When a 5-layer stack of WSe2 in AbA BcB CaC BcB AbA stacking (sites lettered from the bottom, anions in capitals) is calculated with DFT (LDA) (remark: not checked against measurements; the LDA lacks long-range dispersion), the E<sub>b</sub> per interface is 12.45 meV/Å². We ran rev-vdW-DF2 on the reaction cyclo[C(CH2CH3)(SiI3)CHCHCHCH]* → cyclo[C(CH2CH3)(SiI2)CHCHCHCH]* + I* on Si-terminated CoSi2(111) and found that its Si–I distance in the transition state, breaking bond is 2.95 angstrom, its TS imaginary mode frequency with a frozen slab (absolute value) is 32 1/cm, its q<sub>Bader</sub>(ads) at the TS is -0.14 e and its change in forward activation energy on including zero-point energy is -0.03 eV. We ran B2GP-PLYP-D3(BJ)//ωB97X-D3(BJ) on gaseous AuF2 (name: gold difluoride) (remark: not checked against measurements; includes a large, rough spin-orbit shift; an electronic state is unsure) and found that its AEA is 4.38 eV. When an O vacancy (charge +1; the missing O was bonded to 3 In; nearest metals In at 2.1 Å, In at 2.2 Å, In at 2.6 Å, In at 3.3 Å and Zn at 3.5 Å) in amorphous In-Ga-Zn oxide (In:Ga:Zn = 2:1:2) is calculated with LAK on r2SCAN geometries (remark: not checked against measurements; a learned potential made the glass; this form is never the stable one in HSE06), the standard deviation σ of the entire In, Ga and H hyperfine pattern in ESR is 320.2 mT, the rms EPR linewidth ΔB<sub>rms</sub> (whole pattern, In, Ga and H hyperfine structure, top-contributing nucleus left out) is 37.2 mT and the spin participation number divided by the number of atoms in the cell (N ≈ 160) is 0.047. When the reaction Ru(acac)2(CO)2* + H* → Ru(acac)(CO)2* + Hacac* on Al-terminated RuAl(100) (Hacac: acetylacetone (enol), acac: acetylacetonate) is calculated with harmonic transition-state theory on rev-vdW-DF2 (remark: this method missed its lab check on barriers; the barrier may be too low, as DFT didn't follow the whole path; the barrier may be far too high, as the path may not begin at the reactant's lowest pose; only an estimate, as no saddle converged), the log10 of the forward rate constant in site⁻¹ s⁻¹ at 200 °C and unit coverages is 3.0, the log10 of the forward rate constant in site⁻¹ s⁻¹ at 300 °C and unit coverages is 5.3, the log10 of the forward rate constant in site⁻¹ s⁻¹ at 400 °C and unit coverages is 6.9 and the log10 of the site-normalized backward rate constant in s⁻¹ at unit coverages, 300 °C is -12.1. We ran DFT (r2SCAN) on the Σ3 [1-10] (331)/(5 5 11) asymmetrical tilt grain boundary in diamond-structure silicon (remark: not checked against measurements; may not be converged) and found that its W<sub>sep</sub> (work of separation) is 2.97 J m⁻². We ran LAK on r2SCAN geometries on an O atom (neighbours Zn at 2.04 Å (which has 4 O), Zn at 2.09 Å (4 O), Zn at 2.09 Å (4 O), In at 2.18 Å (5 O); 2.44 Å from the defect) at interstitial H (charge 0; as H on metal; nearest metals Zn at 1.7 Å, In at 2.2 Å, Zn at 2.5 Å, Ga at 2.8 Å and In at 3.1 Å) in low-density non-crystalline InGaZnO<sub>4</sub> (mass density 5.24 g/cm³) (remark: a learned potential made the glass; the structure isn't a minimum in HSE06; this form is never the stable one in HSE06) and found that its s-orbital spin population in the atom's PAW sphere is 0.005 electrons and its p-orbital spin population in the atom's PAW sphere is 0.138 electrons. We ran r2SCAN+rVV10 on a substrate-free Hf<sub>0.5</sub>Zr<sub>0.5</sub>O<sub>2</sub> film with a thickness of 5 cation layers, cut parallel to the (110) plane of the polar Pca21 crystal (polar axis c, Hf and Zr in alternate planes, bare) (remark: not checked against measurements) and found that its specific surface energy (mean of both faces) is 2.08 J m⁻², its E − E(bulk monoclinic P21/c) is 994.2 meV per cation, its parent-crystal ΔE vs. bulk monoclinic (P21/c) is 39.3 meV per cation and its magnitude of the vacuum potential step across the slab is 0.27 eV. We ran ωB97M(2)//PBE0-D3(BJ) on the gas-phase reaction [Cd(OtBu)2]2 → 2 Cd(OtBu)2 (remark: not checked against measurements) and found that its enthalpy of dissociation at 298 K is 169.8 kJ/mol. We ran DFT-PBEsol on Ti-Si divacancy in TiSi in Pnma (remark: the same calculation in r2SCAN missed its lab check on diffusion in compounds) and found that its activation energy for migration along [100] is 1.75 eV, its sum of defect formation energy and migration barrier along a, stoichiometric crystal at 300 °C is 5.74 eV, its migration barrier along b is 1.24 eV, its Q<sub>b</sub> (formation plus migration), stoichiometric composition at 300 °C is 5.23 eV, its migration energy E<sub>m</sub> (∥ c) is 1.88 eV and its activation energy for diffusion along c (formation + migration), stoichiometric crystal at 300 °C is 5.87 eV. When oxygen vacancy near the Al<sub>2</sub>O<sub>3</sub>/Al<sub>0.25</sub>Ga<sub>0.75</sub>N(0001) interface (4.8 Å into the amorphous Al2O3 from interface 1, the Ga face, (0001), of Al0.25Ga0.75N against Al2O3, total charge +1, reaction: H in the O vacancy → the vacancy + H on a nearby anion) is calculated with hybrid DFT (HSE06) (remark: one path at one site in one model; not checked against measurements), the forward activation energy is 2.39 eV, the reverse energy barrier is 0.74 eV and the energy of the final state relative to the initial state is 1.64 eV. We ran harmonic transition-state theory on r2SCAN+rVV10//rev-vdW-DF2 on the decomposition of the BF adsorbate to B and F adatoms on rhodium (111) (remark: the same calculation in rev-vdW-DF2 missed its lab check on barriers; the slab's lower magnetic state isn't used) and found that its 200 °C forward rate constant, log10(k/s⁻¹) is -14.0, its 300 °C forward rate constant, log10(k/s⁻¹) is -9.3, its 400 °C forward rate constant, log10(k/s⁻¹) is -6.0 and its log10 of the site-normalized backward rate constant in s⁻¹ at unit coverages, 300 °C is 6.7. We ran scalar-relativistic ωB97M-V on an isolated pair of neutral C and Bi atoms (lowest electronic state found, head-on collision, by centre-of-mass energy) (remark: not checked against measurements) and found that its distance of closest approach at 300 eV is 0.685 angstrom, its distance of closest approach at 1000 eV is 0.4688 angstrom and its distance of closest approach at 3000 eV is 0.3095 angstrom. We ran DFT (LDA) on Dy-doped wurtzite GaN with Dy on 8.33% of cation sites (stress-free, one quasi-random Ga44Dy4N48 cell, single domain) (remark: the same calculation in r2SCAN+rVV10 missed its lab check) and found that its piezoelectric strain coefficient d<sub>33</sub> is 4.8 pm/V, its piezoelectric strain coefficient d<sub>31</sub> is -2.3 pm/V, its piezoelectric strain coefficient d<sub>15</sub> is -3.8 pm/V and its d33,f (clamped film, along c) is 3.29 pm/V. We ran r2SCAN+rVV10 on the antipolar Pbca phase of ZrO<sub>2</sub> with Sc substituted on 6.25% of the cation sites and 1.56% of the O sites vacant for charge compensation (clamped to the polar phase's (001) plane at +3% biaxial strain, in its own lowest orientation, one quasi-random Zr30Sc2O63 cell) (remark: not checked against measurements) and found that its shortest pseudocubic lattice parameter is 4.912 angstrom, its intermediate pseudocubic lattice constant is 5.212 angstrom and its largest pseudocubic lattice parameter is 5.418 angstrom. We ran transition-state theory on rev-vdW-DF2//r2SCAN+rVV10 on TiBr4 adsorbed on a full inhibitor layer of (dimethylamino)trimethylsilane (bound by SiMe3(NMe2) + H* → SiC3H9* + C2H7N; 0.7 per nm²) on methyl-functionalized amorphous SiO<sub>2</sub> (model of SiOCH) with 2.8 Si-CH<sub>3</sub>/nm² and 1.4 OH/nm² (1.45 nm² cell, gas at 10 Pa) (remark: not checked against measurements; one patch of a glass that a learned potential made; the slab may have a lower form; with estimated vibrations) and found that its log10(θ) at adsorption-desorption equilibrium for the intact molecule, 400 °C, reactions ignored is -10.4. When the gas-phase electron-impact dissociative ionization e + RuFCl<sub>2</sub> → RuFCl⁺ + Cl + 2e is calculated with ωB97M-V//ωB97X-D3(BJ) (remark: not checked against measurements), the thermodynamic energy threshold E<sub>thr</sub> at 0 K is 12.44 eV. When the gas-phase reaction AlBr2 → AlBr + Br is calculated with a collision-limit estimate on ωB97M(2)//PBE0-D3(BJ) (remark: not checked against measurements), the upper-limit estimate of log10(k<sub>∞</sub> / s⁻¹) at T = 200 °C is -9.2, the upper-limit estimate of log10(k<sub>∞</sub> / s⁻¹) at T = 300 °C is -5.0 and the upper-limit estimate of log10(k<sub>∞</sub> / s⁻¹) at T = 400 °C is -2.0. We ran r2SCAN+rVV10 on In-Y co-doped wurtzite AlN with 8.33% In and 8.33% Y on the cation sites (stress-free, one quasi-random Al40In4Y4N48 cell, single domain) (remark: not checked against measurements) and found that its C<sub>11</sub> is 340 GPa, its C<sub>12</sub> is 139 GPa, its C<sub>13</sub> is 112 GPa, its C<sub>33</sub> is 326 GPa and its C<sub>44</sub> is 98 GPa. When gaseous Ni(PMe3) (name: (trimethylphosphine)nickel) is calculated with ωB97M-V//ωB97X-D3(BJ) (remark: not checked against measurements; an electronic state is unsure), the vertical electron detachment energy of the weakly bound anionic fragment complex is 1.13 eV. We ran PBEsol + Boltzmann transport with a constant relaxation time on vulcanite CuTe in Pmmn (r2SCAN structure, axes a < b < c) (remark: the same calculation in r2SCAN missed its lab check on Hall coefficients for a constant mean free path; without dispersion, so weakly bound layers or chains may lie too far apart; the lattice has imaginary phonons at 295 K in one or more functionals; so anisotropic that a polycrystal's value can lie far from the mean; numerically unsure, as it hardly conducts in one direction) and found that its normal Hall coefficient at 295 K (low field along a, negative for n-type conduction) is -7.33 ×10⁻¹⁰ m³/C, its ordinary low-field Hall coefficient R<sub>H</sub> for B ∥ b at 295 K (negative for electrons) is -6.02 ×10⁻¹⁰ m³/C, its initial slope dρ_H/dB of the ordinary Hall resistivity at 295 K for B ∥ c (negative if electron-like) is 1.20 ×10⁻¹⁰ m³/C and its orientationally averaged weak-field ordinary Hall coefficient at 295 K is -4.05 ×10⁻¹⁰ m³/C. When an O vacancy holding two H in amorphous In-Ga-Zn oxide (In:Ga:Zn = 1:3:2) is calculated with DD-PBE0 (remark: a learned potential made the glass; not checked against measurements), the standard deviation over sites of the lowest single-hop migration barrier for H moving between metal atoms, charge state 0 is 0.34 eV, the standard deviation across sites of the lowest single-step barrier for H<sub>2</sub> formation from two metal-bound H atoms in charge state 0 is 0.17 eV and the RMS deviation from the site average of the lowest one-jump barrier in charge state 0, from two M–H to one M–H and one OH (M = metal) is 0.55 eV. We ran B2GP-PLYP-D3(BJ)//ωB97X-D3(BJ) on the gas-phase ion-pair formation e⁻ + Ni(NMe2) → Ni⁺ + NMe2⁻ + e⁻ (remark: not checked against measurements; the double hybrid and the other functionals disagree; spin-contaminated; an electronic state is unsure) and found that its thermodynamic energy threshold E<sub>thr</sub> at 0 K is 8.51 eV. When a gain peak (mostly the O-H stretch of hydrogen-bonded OH bonded to two Al and Hf; the lower in wavenumber of 2 such) in the infrared difference spectrum (after less before, reacting groups only, field normal to the surface, 20 cm-1 line width) of the step O-H* + HfCl4 → O-HfCl3* + HCl on surface-hydroxylated α-Al<sub>2</sub>O<sub>3</sub>(0001) with bridge-bonded OH at an areal density of 15.3 nm⁻² (1.4 nm² cell) is calculated with r2SCAN+rVV10 (remark: not checked against measurements; the product may have lower forms), the ΔI<sub>IR</sub> gained per cell (equal-height single line) is 3.7 km/mol.